Computed values

## InAl3B2P6 (space group P3m1, no. 156), neutral boron vacancy (site 1 of 2), cell size N_atoms = 36
r2SCANh results
remark: doubtful: the moment doesn't fit the electron count, so bands are partly filled on this k-mesh
theoretical maximum bandgap in the neighbourhood of the Fermi energy: 0.335 eV
theoretical gap between the highest occupied and lowest unoccupied levels: 0.000 eV
total spin magnetic moment of the cell: 2 μ_B
maximum spin magnetic moment on a single atom: 0.308 μ_B

## Mg3N2 (magnesium nitride) (space group Ia-3, no. 206)
r2SCAN+D3(BJ) results
theoretical maximum bandgap in the neighbourhood of the Fermi energy: 2.296 eV
theoretical gap between the highest occupied and lowest unoccupied levels: 2.296 eV
lab value: band gap 2.8 eV (anti-bixbyite)

## ZrSnS4 (space group P21, no. 4), scandium substituting for zirconium, substituted fraction x = 1/4
HSE06 results
theoretical maximum bandgap in the neighbourhood of the Fermi energy: 1.480 eV
theoretical gap between the highest occupied and lowest unoccupied levels: 0.000 eV

## Mg3CdZn4O8 (space group C2, no. 5)
HLE17 results
theoretical maximum bandgap in the neighbourhood of the Fermi energy: 3.026 eV
theoretical gap between the highest occupied and lowest unoccupied levels: 3.026 eV